{"compound": "KYZr2O6", "space_group": "#38", "method": "DFT (PBE)", "reciprocal of the direction-averaged inverse hole effective mass [m₀]": 1.712}
{"compound": "Ga4TeSe2S", "space_group": "#160", "system": "-2.4% equibiaxial strain in (0001)", "method": "PBE+D3", "reciprocal of the direction-averaged inverse hole effective mass [m₀]": 0.253}